Simulation summary

Formula & Symmetry & Theory & Formation energy from the elements [eV atom⁻¹] \\
\hline
orthorhombic CaGePN$_3$ & Pna2$_1$ & r2SCAN & -0.82 \\
rhombohedral MgScHfTiO$_6$ & R3 & r2SCANh & -3.49 \\